AsBaNiPV in C222$_1$ / optB88-vdW (remark: doubtful: it includes the strain energy of another functional's geometry) / E$_f$ -0.9 eV atom⁻¹
AlCaSi in I4$_1$md, (1 0 0)-oriented surface, 8.4 Å film / SevenNet-0 (machine-learned potential) / surface energy per unit area 0.8 J m-2
stannite-type CuMn2InSe4 in I-42m, neutral Mn interstitial, 32-atom cell / r2SCAN0 / calculated largest eigenvalue gap in the neighborhood of the Fermi level 1.798 eV / calculated HOMO-LUMO energy gap ΔE$_{HL}$ 1.798 eV / total magnetic moment per cell 5 Bohr magnetons / largest on-site spin moment 4.541 Bohr magnetons
Na$_2$PtSe$_2$ in Cmc2$_1$, (1 0 0)-oriented surface, 7.4 Å film / r²SCAN / IP 4.2 eV
anhydrous phase B-type Ge$_5$Mg$_{14}$O$_{24}$, neutral Mg vacancy (site 6 of 6), 86-atom cell / vdW-DF / total magnetic moment per cell 2 Bohr magnetons / largest on-site spin moment 0.487 Bohr magnetons
Bi$_3$In$_4$SbSn$_4$ in P3m1 / MACE-MPA-0 (machine-learned potential) / elastic tensor component C$_{11}$ 32.88 GPa / elastic tensor component C$_{12}$ 35.56 GPa / elastic tensor component C$_{13}$ 26.99 GPa / elastic tensor component C$_{33}$ 33.72 GPa / elastic tensor component C$_{44}$ -3.56 GPa / frequency of the highest optical mode at Γ in the computed cell 107.8 cm-1
Ga$_2$LaMgNi$_2$ in P$\bar{3}$m1, (11$\bar{2}$0)-oriented surface, 4.2 Å film / PBEsol / vacuum work function 3.8 eV
RbBeI3 in C2/m, (001) surface, 12.0 Å film / HISS / calculated VBM–CBM gap 5.4 eV